Computed values

An In atom (neighbours O at 2.02, 2.10, 2.13, 2.14 and 2.40 Å; nearest metal Zn at 2.90 Å; 2.48 Å from the defect) at an O vacancy (charge +1; the missing O was bonded to 2 In and 1 Zn; nearest metals Zn at 1.9 Å, In at 2.2 Å, In at 2.5 Å, Zn at 2.8 Å and Zn at 3.1 Å) in melt-quenched amorphous InGaZnO4 (quench rate 270 K/ps) was studied in HSE06 on r2SCAN geometries (remark: a learned potential made the glass; this form is never the stable one in HSE06), where its s-orbital spin population in the atom's PAW sphere equals 0.002 electrons, its p-orbital spin population in the atom's PAW sphere equals 0.000 electrons and its d-orbital spin population in the atom's PAW sphere equals 0.000 electrons.